First-principles data

We ran HSE06 on Au$_\text{Zn}$ (site 2 of 5) in MgZn$_{5}$Te$_{6}$ (P3m1, trigonal) (1 in every 15 substituted) (remark: doubtful: it includes the strain energy of another functional's geometry) and found that its energy of substitution is 1.83 eV. When Pb$_\text{Ag}$ in La$_{4}$Pt$_{3}$Ag (Pmm2, orthorhombic) (1 in every 4 substituted) is calculated with optB88-vdW (remark: doubtful: it includes the strain energy of another functional's geometry), the energy of substitution is -0.09 eV. When Zn substituting for Ni in CoPd2Ni (Cmmm) (1 in 8) is calculated with PET-OMat-S (machine-learned potential), the energy of substitution is -0.97 eV. When As$_\text{Si}$ in V$_{5}$MnSi$_{2}$ (P-4m2, tetragonal) (1 in every 8 substituted) is calculated with HSE06, the energy of substitution is -0.08 eV. When Sc$_\text{Hf}$ (site 1 of 2) in Hf$_{2}$TiNbSi$_{8}$ (Pm, monoclinic) (1 in every 4 substituted) is calculated with PBEsol, the energy of substitution is -0.19 eV. We ran OFR2 on In substituting for Sn in SnSi4 (Imm2) (1 in 10) (remark: doubtful: it includes the strain energy of another functional's geometry) and found that its energy of substitution is 0.43 eV. We ran PBEsol on Au substituting for Zn in Ca3Mg7Zn2 (R-3m) (1 in 8) and found that its energy of substitution is -1.16 eV. We ran PET-OMat-S (machine-learned potential) on Nb$_\text{Si}$ in Mg$_{2}$SiO$_{4}$ (P-3m1, trigonal) (1 in every 6 substituted) and found that its energy of substitution is 2.77 eV. When Zn$_\text{Ga}$ in ordered In$_{0.6}$Ga$_{0.4}$P$_{0.4}$Sb$_{0.6}$ (C2, monoclinic) (1 in every 6 substituted) is calculated with r2SCAN+rVV10, the energy of substitution is 0.69 eV. When S$_\text{N}$ (site 1 of 2) in Sc$_{2}$Hf$_{3}$NbN$_{6}$ (C2/m, monoclinic) (1 in every 18 substituted) is calculated with r2SCAN (remark: doubtful), the energy of substitution is 2.51 eV. When a substitutional P impurity at the S site in Ga2SSeTe (#8) (1 in 6) is calculated with r2SCAN, the energy of substitution is 1.46 eV. When Nb$_\text{V}$ in ScAgV$_{2}$O$_{7}$ (C2, monoclinic) (1 in every 6 substituted) is calculated with HSE06, the energy of substitution is -0.65 eV. When Ca$_\text{Mg}$ in chalcopyrite MgSiAs$_{2}$ (I-42d, tetragonal) (1 in every 16 substituted) is calculated with PBEsol, the energy of substitution is -0.42 eV. We ran PBEsol on I substituting for Se in K2HgGeSe4 (I-42m) (1 in 16) and found that its energy of substitution is 0.28 eV. We ran SevenNet-l3i5 (machine-learned potential) on Y$_\text{La}$ in LaPdSi (P2$_{1}$3, cubic) (1 in every 8 substituted) and found that its energy of substitution is 0.16 eV. We ran rev-vdW-DF2 on In$_\text{Pd}$ in Ba$_{8}$Pd$_{3}$Cu (R-3m, rhombohedral) (1 in every 6 substituted) (remark: doubtful: it includes the strain energy of another functional's geometry) and found that its energy of substitution is 1.33 eV. We ran r2SCAN+D3(BJ) on Hg$_\text{B}$ in chalcopyrite CuBSe$_{2}$ (1 in every 8 substituted) and found that its energy of substitution is 0.99 eV. We ran rMS-RPBEl on Ta substituting for Sn in stannite Cu2HgSnSe4 (I-42m) (1 in 4) (remark: doubtful: it includes the strain energy of another functional's geometry) and found that its energy of substitution is 0.17 eV. When Sb$_\text{Te}$ (site 1 of 3) in MgCd$_{5}$Te$_{6}$ (P-4m2, tetragonal) (1 in every 12 substituted) is calculated with SevenNet-l3i5 (machine-learned potential), the energy of substitution is 0.99 eV. When As$_\text{S}$ (next to 1 Re and 2 W) in a sheet of TaWReS$_{6}$ (1 in every 30 substituted) is calculated with rev-vdW-DF2 (remark: doubtful: it includes the strain energy of another functional's geometry), the energy of substitution is 2.08 eV. When Au$_\text{Ru}$ in Hf$_{2}$MoRu (P4/mmm, tetragonal) (1 in every 8 substituted) is calculated with PBEsol, the energy of substitution is 0.29 eV. When Li$_\text{Pt}$ (next to 3 Pt and 3 Te) in mitrofanovite Pt$_{3}$Te$_{4}$ (1 in every 12 substituted) is calculated with r2SCAN, the energy of substitution is 0.72 eV. When P substituting for Sb (5-fold site) in Sr2Ir4SnSb3 (C222) (1 in 9) is calculated with r2SCAN+D3(BJ) (remark: doubtful: it includes the strain energy of another functional's geometry), the energy of substitution is -0.56 eV. When Cd substituting for Sb in Pt5SnSb (P4/mmm) (1 in 4) is calculated with HSE06 (remark: doubtful: it includes the strain energy of another functional's geometry), the energy of substitution is 0.49 eV.